| Crystal | Space group | Case | Method | Remark | Surface energy γ [J/m2] |
|---|---|---|---|---|---|
| MnBeB3 (11-2) surface | #8 | NSP calculation | r2SCAN | - | 2.84 |
| thallium indium diselenide (110) surface | #227 | - | r2SCAN | - | 0.24 |
| CsRb2Hf3Ge3TaO16 (112) surface | #8 | - | r2SCAN | - | 0.85 |
| CsLiGa2S2Br4 (1-20) surface | #1 | - | r2SCAN | - | 0.23 |
| Y2Au6In | I4/mmm | (112) surface | r2SCAN | - | 0.85 |
| Hf2Al3 (151) surface | #43 | - | r2SCAN | - | 1.91 |
| Tc5Si3 (112) surface | #140 | - | r2SCAN | - | 2.34 |
| Ba2HgGe | Fm-3m | (321) surface | r2SCAN | perhaps lowered by a distortion | 0.51 |
| AgZn3 (100) surface | #59 | - | r2SCAN | - | 0.94 |
| rhombohedral antimony (02-21) surface | - | - | r2SCAN+rVV10 | - | 0.42 |
| FeCrO3 (001) surface | #33 | - | r2SCAN+U | may be polar | 1.25 |
| KLaCd2Te2S2 (0001) surface | #164 | - | r2SCAN+rVV10 | - | 0.48 |